First-principles data

r²SCAN predicts that MgCd2Sn2Se5 (space group R-3m) has an elastic stiffness coefficient c33 of 96.47 GPa, an elastic stiffness coefficient c44 of 31.10 GPa, a VRH Poisson's ratio of 0.300, an aggregate compressional wave velocity VP of 4.070 km/s, a transverse elastic wave velocity in the polycrystal of 2.176 km/s and a Debye temperature ΘD from the average sound velocity of 250.1 K.